ωB97X-D3(BJ) predicts that the gas-phase ligand exchange NiH(tmeda)Cl + SiH4 → NiH2(tmeda) + SiH3Cl (tmeda: tetramethylethylenediamine) (remark: a ground state's spin is unsure) has a ΔS‡ (298 K, 1 bar, singlet path, vs. separated reactants) of -177.6 J/(mol K) and a ΔE_ZPE (singlet TS minus separated reactants) of 13.0 kJ mol⁻¹.

ωB97X-D3(BJ) predicts that the protonolysis channel of the gas-phase ZrF4 + CH3CH(CH3)OH reaction leading to Zr(CH3CH(CH3)O)F3 + HF has a ΔS‡ (298 K, 1 bar, singlet path, vs. separated reactants) of -169.7 J/(mol K) and a ΔE_ZPE (singlet TS minus separated reactants) of -3.5 kJ mol⁻¹.

ωB97X-D3(BJ) predicts that the gas-phase abstraction Ni(EtCp)2 + CH3 → Ni(cyclo[C(CH2CH2)CHCHCHCH])(EtCp) + CH4 (remark: spin-contaminated) has a S(TS) − S(separated reactants) at 298 K and 1 bar on the doublet spin surface of -148.8 J/(mol K) and a zero-point vibrational energy contribution to the enthalpy of activation from separated reactants along the doublet path of -3.3 kJ mol⁻¹.

ωB97X-D3(BJ) gives the gas-phase proton-transfer reaction WF5I + HI → WF4I2 + HF a ΔS‡ (298 K, 1 bar, singlet path, vs. separated reactants) of -146.0 J/(mol K) and a ΔE_ZPE (singlet TS minus separated reactants) of 0.3 kJ mol⁻¹.

ωB97X-D3(BJ) predicts that the gas-phase addition RuO4 + SiCl(CH3)3 → RuO3(Si(CH3)3(O))Cl has a ΔS‡ (298 K, 1 bar, singlet path, vs. separated reactants) of -159.8 J/(mol K) and a ΔE_ZPE (singlet TS minus separated reactants) of 2.9 kJ mol⁻¹.

ωB97X-D3(BJ) gives the gas-phase abstraction ScCp2Cl + SiCl3 → ScCp2 + SiCl4 a S(TS) − S(separated reactants) at 298 K and 1 bar on the doublet spin surface of -202.8 J/(mol K) and a zero-point vibrational energy contribution to the enthalpy of activation from separated reactants along the doublet path of 4.1 kJ mol⁻¹.

ωB97X-D3(BJ) (ωB97X-V for some structures) gives the gas-phase abstraction by an O atom from Ru(C4H6)(PhEt) giving Ru(cyclo[C(CH2CH2)CHCHCHCHCH])(CH2CHCHCH2) and OH (PhEt: ethylbenzene) a transition-state entropy relative to the separated reactants at 298 K and 1 bar for the triplet pathway of -117.7 J/(mol K) and a change in zero-point energy on going from the free reactants to the triplet transition state of -16.6 kJ mol⁻¹.

ωB97X-D3(BJ) predicts that the gas-phase silylation WH2Cp2 + SiHCl3 → WH(SiCl3)Cp2 + H2 has a ΔS‡ (298 K, 1 bar, singlet path, vs. separated reactants) of -164.7 J/(mol K) and a ΔE_ZPE (singlet TS minus separated reactants) of -7.1 kJ mol⁻¹.

ωB97X-D3(BJ) predicts that the gas-phase abstraction Rh(C2H4)2(acac) + Br → Rh(CH3C(O)CHC(CH2)O)(C2H4)2 + HBr (acac: acetylacetonate) has a S(TS) − S(separated reactants) at 298 K and 1 bar on the doublet spin surface of -111.1 J/(mol K) and a zero-point vibrational energy contribution to the enthalpy of activation from separated reactants along the doublet path of -19.7 kJ mol⁻¹.

ωB97X-D3(BJ) predicts that the gas-phase proton-transfer reaction W(OH)F5 + H2O → W(OH)2F4 + HF has a ΔS‡ (298 K, 1 bar, singlet path, vs. separated reactants) of -178.0 J/(mol K) and a ΔE_ZPE (singlet TS minus separated reactants) of 8.6 kJ mol⁻¹.

ωB97X-D3(BJ) gives the gas-phase protolysis MoOCl4 + CH3SH → MoO(CH3S)Cl3 + HCl a ΔS‡ (298 K, 1 bar, singlet path, vs. separated reactants) of -170.1 J/(mol K) and a ΔE_ZPE (singlet TS minus separated reactants) of -3.5 kJ mol⁻¹.

ωB97X-D3(BJ) predicts that the gas-phase protolysis Ir(EtCp)(CO)2 + CH3OH → Ir(CH3O)(CO)2 + EtCpH (EtCpH: 1-ethylcyclopentadiene) has a ΔS‡ (298 K, 1 bar, singlet path, vs. separated reactants) of -173.8 J/(mol K) and a ΔE_ZPE (singlet TS minus separated reactants) of -7.7 kJ mol⁻¹.

ωB97X-D3(BJ) gives the gas-phase proton-transfer reaction B(CH3)2(OCH3) + CH3OH → B(CH3)(OCH3)2 + CH4 a ΔS‡ (298 K, 1 bar, singlet path, vs. separated reactants) of -176.2 J/(mol K) and a ΔE_ZPE (singlet TS minus separated reactants) of -3.3 kJ mol⁻¹.